DFT results

a-SiO$_2$ with a surface OH coverage of 4.1 per nm², reaction O-H* + SiCl4 → O-SiCl3* + HCl, 1.45 nm² cell
functional: r2SCAN+rVV10
remark: this method missed its lab check on barriers; one patch of a glass that a learned potential made; the slab has a lower form
apparent barrier (transition state vs. separated reactants): 0.51 eV